{"formula": "VNb4C2N3", "sg": "P3m1", "case": "Fe dopant on a vanadium site, site fraction 1/4", "xc": "r2SCAN", "ΔE_sub [eV]": 2.38}
{"formula": "Ga5Au3La2", "sg": "P-4m2", "xc": "PBEsol", "electronic density of states near the Fermi level (within about 0.4 eV) [states/eV per atom]": 0.451}
{"formula": "3R-WS2", "sg": "R3m", "case": "sheet, 3 layers", "xc": "r²SCAN+D3(BJ)", "remark": "doubtful", "electron affinity (EA) [eV]": 4.04}
{"formula": "InAu3", "case": "thin (001)-oriented layer, with a thickness of about 10 Å", "xc": "BEEF-vdW", "remark": "doubtful", "work function φ [eV]": 4.72}
{"formula": "Ti5Si3", "sg": "P63/mcm", "case": "Co substituting for Si, 1 in 12", "xc": "r2SCAN", "remark": "doubtful", "ΔE_sub [eV]": 2.21}
{"formula": "CdHg2SeTe2", "sg": "Imm2", "case": "(100) surface, 11.3 Å film", "xc": "HSE06", "remark": "doubtful: it includes the strain energy of another functional's geometry", "E_surf [J m⁻²]": 0.18}
{"formula": "Zn2HgS2Se(11-20) surface", "sg": "R3m", "case": "3.9 Å thick", "xc": "LDA", "remark": "doubtful: it includes the strain energy of another functional's geometry", "E_surf [J m⁻²]": 0.40}
{"formula": "Ir5CoAl4", "sg": "P4/mmm", "xc": "r2SCAN", "lowest optical phonon frequency at Γ (imaginary shown as negative) [cm-1]": 66.20}
{"formula": "Tl4Ag4S6TeSe", "sg": "P1", "xc": "r2SCAN", "volume [Å^3/atom]": 27.1}
{"formula": "MgCd2STe2", "sg": "P3m1", "xc": "HSE06", "computed minimum vertical band gap [eV]": 1.326}
{"formula": "TiCaF6", "case": "thin (001)-oriented layer, approx. thickness 8 Å, H instead of the outermost F", "xc": "HSE12s", "IP [eV]": 8.07}
{"formula": "In3AlMo2Sc", "sg": "Fmm2", "xc": "MACE-MPA-0 (machine-learned potential)", "B0 [GPa]": 120}